First-principles data

BiScZn in P4/nmm by r2SCAN meta-GGA => D_calc 7.484 g/cm³, mean distance to the closest neighbouring atom 2.854 Å, a 4.607 Å, lattice parameter c 6.676 Å, mean bond length between the Zn site and its 9 nearest neighbours 3.074 Å